{"compound": "MgGa9Al2", "space_group": "P6/mmm", "method": "r²SCAN", "reflectance (λ = 450 nm) [%]": 92, "reflectance (λ = 550 nm) [%]": 93, "reflectance (λ = 633 nm) [%]": 93, "reflectance (λ = 650 nm) [%]": 93}
{"compound": "Sc3Ni2In4", "space_group": "P-6", "method": "r²SCAN", "reflectance (λ = 450 nm) [%]": 52, "reflectance (λ = 550 nm) [%]": 53, "reflectance (λ = 633 nm) [%]": 56, "reflectance (λ = 650 nm) [%]": 55}
{"compound": "Zr3VFe4", "space_group": "P4/mmm", "method": "r²SCAN", "reflectance (λ = 450 nm) [%]": 49, "reflectance (λ = 550 nm) [%]": 52, "reflectance (λ = 633 nm) [%]": 52, "reflectance (λ = 650 nm) [%]": 53}
{"compound": "SnAgZr", "space_group": "No. 62", "method": "r²SCAN", "reflectance (λ = 450 nm) [%]": 47, "reflectance (λ = 550 nm) [%]": 46, "reflectance (λ = 633 nm) [%]": 47, "reflectance (λ = 650 nm) [%]": 48}
{"compound": "Au4Mg4Y3", "space_group": "No. 71", "method": "r²SCAN", "reflectance (λ = 450 nm) [%]": 62, "reflectance (λ = 550 nm) [%]": 65, "reflectance (λ = 633 nm) [%]": 63, "reflectance (λ = 650 nm) [%]": 64}
{"compound": "InZnCu2Se4", "space_group": "No. 121", "method": "r²SCAN", "reflectance (λ = 450 nm) [%]": 22, "reflectance (λ = 550 nm) [%]": 19, "reflectance (λ = 633 nm) [%]": 14, "reflectance (λ = 650 nm) [%]": 13}
{"compound": "χ-phase Re24Hf5", "method": "r²SCAN", "reflectance (λ = 450 nm) [%]": 58, "reflectance (λ = 550 nm) [%]": 60, "reflectance (λ = 633 nm) [%]": 61, "reflectance (λ = 650 nm) [%]": 60}
{"compound": "ScZrN", "space_group": "P-6m2", "method": "r²SCAN", "reflectance (λ = 450 nm) [%]": 44, "reflectance (λ = 550 nm) [%]": 52, "reflectance (λ = 633 nm) [%]": 50, "reflectance (λ = 650 nm) [%]": 50}
{"compound": "Ga5PtMg", "space_group": "No. 123", "method": "r²SCAN", "reflectance (λ = 450 nm) [%]": 74, "reflectance (λ = 550 nm) [%]": 69, "reflectance (λ = 633 nm) [%]": 75, "reflectance (λ = 650 nm) [%]": 76}
{"compound": "V2TiSi6", "space_group": "No. 21", "method": "r²SCAN", "reflectance (λ = 450 nm) [%]": 45, "reflectance (λ = 550 nm) [%]": 49, "reflectance (λ = 633 nm) [%]": 52, "reflectance (λ = 650 nm) [%]": 52}
{"compound": "La2MgIn5", "space_group": "I4/mmm", "method": "r²SCAN", "reflectance (λ = 450 nm) [%]": 66, "reflectance (λ = 550 nm) [%]": 72, "reflectance (λ = 633 nm) [%]": 73, "reflectance (λ = 650 nm) [%]": 73}
{"compound": "W13V3", "space_group": "No. 38", "method": "r²SCAN", "reflectance (λ = 450 nm) [%]": 52, "reflectance (λ = 550 nm) [%]": 54, "reflectance (λ = 633 nm) [%]": 58, "reflectance (λ = 650 nm) [%]": 59}
{"compound": "Pd8Ge2P", "space_group": "No. 12", "method": "r²SCAN", "reflectance (λ = 450 nm) [%]": 49, "reflectance (λ = 550 nm) [%]": 54, "reflectance (λ = 633 nm) [%]": 55, "reflectance (λ = 650 nm) [%]": 55}
{"compound": "Au5Cu2Pd5", "space_group": "No. 12", "method": "r²SCAN", "reflectance (λ = 450 nm) [%]": 52, "reflectance (λ = 550 nm) [%]": 57, "reflectance (λ = 633 nm) [%]": 61, "reflectance (λ = 650 nm) [%]": 62}
{"compound": "PdCd2In", "space_group": "P63/mmc", "method": "r²SCAN", "reflectance (λ = 450 nm) [%]": 69, "reflectance (λ = 550 nm) [%]": 68, "reflectance (λ = 633 nm) [%]": 67, "reflectance (λ = 650 nm) [%]": 66}
{"compound": "ZrHf3Sb2P2", "space_group": "No. 156", "method": "r²SCAN", "reflectance (λ = 450 nm) [%]": 42, "reflectance (λ = 550 nm) [%]": 43, "reflectance (λ = 633 nm) [%]": 44, "reflectance (λ = 650 nm) [%]": 46}